BEEF-vdW run on RbAgF₂ in R-3m (remark: without LO-TO splitting) finished: maximum zone-center phonon frequency (no LO-TO splitting) = 421 cm-1
HSE06 run on ordered Zn₀.₅Hg₀.₅S in Pmn2₁, +0.75% biaxial strain parallel to (001) finished: volume = 24 Å³ per atom
N12-SX run on Sc₂FeRuIn₂ in Amm2 (remark: doubtful: the k-points may have missed a band edge, or a crossing of bands) finished: calculated band gap Eg = 0.8 eV
HSE06 run on Cu₂ScAlS₄ in I-42m finished: CBM effective mass = 1.13 m₀